First-principles data

RbSmCdSe3 (space group Cmcm) by r2SCAN+rVV10 => energy separation between the two highest valence bands 0.00 eV
C15H13Br2ClN2O3 (space group P-1) by r2SCAN+rVV10 => energy separation between the two highest valence bands 0.03 eV
BeIn2Cl4 (space group I-42m) by r2SCAN+rVV10 => energy separation between the two highest valence bands 1.35 eV
Mg(N3)2·6H2O (space group Fmmm) by r2SCAN+rVV10 => energy separation between the two highest valence bands 0.04 eV
RbSnAs (space group P63mc) by r2SCAN+rVV10 => energy separation between the two highest valence bands 0.76 eV
TaSb3O8 (space group Pc) by r2SCAN meta-GGA => energy separation between the two highest valence bands 0.00 eV
VO(AsO4) (vanadyl arsenate) (space group Pnma) by r2SCAN meta-GGA => energy separation between the two highest valence bands 0.00 eV
Cs5ScO4 (space group Pmmn) by r2SCAN+rVV10 => energy separation between the two highest valence bands 0.00 eV